YAu2Tl in Fm-3m by MACE-MPA-0 (machine-learned potential) -> energy of formation -0.57 eV/atom
AgCo in R-3m by MACE-MPA-0 (machine-learned potential) -> energy of formation 0.44 eV/atom
ordered Sn0.5Si0.5O2 in F-43m by r2SCAN -> energy of formation -2.18 eV/atom
ordered CdS0.5Se0.5 in P3m1 by PBEsol (remark: doubtful: it includes the strain energy of another functional's geometry) -> energy of formation -0.58 eV/atom
V2TaMoO8 in Cmmm by PBE -> energy of formation -2.36 eV/atom
InAl2AsBi2 in Cm by PBE -> energy of formation -0.08 eV/atom
Mo2Si3C5 in P3m1 by MACE-MPA-0 (machine-learned potential) -> energy of formation 0.07 eV/atom
TiWSi4 in F222 by PBE -> energy of formation -0.43 eV/atom
Sc3Y2N5 in Immm by r2SCAN -> energy of formation -2.05 eV/atom
HfTiNb2N4 in Pmm2 by SCAN (remark: doubtful: it includes the strain energy of another functional's geometry) -> energy of formation -1.52 eV/atom
La4Hf3O12 in R-3 by PBE -> energy of formation -3.52 eV/atom
TaCr5N6 in P-6m2 by PET-OMat-S (machine-learned potential) -> energy of formation -0.62 eV/atom
Sr3CaPtO6 in R-3c by MS2 (remark: doubtful: it includes the strain energy of another functional's geometry) -> energy of formation -2.38 eV/atom
c-sodium tetraselenophosphate by PET-OMat-S (machine-learned potential) -> energy of formation -0.76 eV/atom
Hf3ZrCAs3 in Amm2 by PBEsol (remark: doubtful: it includes the strain energy of another functional's geometry) -> energy of formation -0.95 eV/atom
Zn2HfSnO6 in R3 by LDA (remark: doubtful: it includes the strain energy of another functional's geometry) -> energy of formation -2.41 eV/atom
TiMo2CN2 in P-3m1 by r²SCAN+rVV10 (remark: doubtful: it includes the strain energy of another functional's geometry) -> energy of formation -0.75 eV/atom
TaAs (tantalum arsenide) in I4_1md by PBE (remark: doubtful: it includes the strain energy of another functional's geometry) -> energy of formation -0.51 eV/atom
K4CdP2 in R-3m by SevenNet-l3i5 (machine-learned potential) -> energy of formation -0.39 eV/atom
La2YLuO6 in Pm by vdW-DF-C09 (remark: doubtful: it includes the strain energy of another functional's geometry) -> energy of formation -3.68 eV/atom
YScGa2N4 in Cm by PBE -> energy of formation -0.80 eV/atom
Cs2TlFeF6 in Fm-3m by LDA -> energy of formation -2.52 eV/atom
SrSnPCl in R3m by PET-OMat-S (machine-learned potential) (remark: doubtful: it relaxed to a cell whose proportions differ from the given one's by over 8%) -> energy of formation -1.28 eV/atom
cubic perovskite AgMgF3 by WC -> energy of formation -2.43 eV/atom